As₄NaScZn₄ (P2/m) was studied in DFT (LDA), where its computed electronic band gap equals 0.00 eV.
Within MACE-MPA-0 (machine-learned potential), a sheet of NiO8Cl2 (-0.5% biaxial strain in its plane) is found to have a strain energy of 0.153 meV atom⁻¹ and an average in-plane stress (tensile positive) of -0.266 N/m.